We ran HISS on a threefold-coordinated Si atom (two Si neighbors, one O neighbor, one dangling bond) near the substrate interface in Si(001)/SiO₂/HfO₂ model 2 (0.5 Å into the Si from interface 1, the upper (001) face of Si against SiO2, total charge 0, reaction: Si• + NH3 → Si-NH2 + H) (remark: one path at one site in one model; the bonds that change differ from those named; the released atom ends up bonded, not free; not checked against measurements) and found that its energy of the transition state with respect to the neutral dangling bond plus free NH₃ is 0.16 eV and its ΔE_FS vs. DB⁰ + NH₃(g) is -1.55 eV.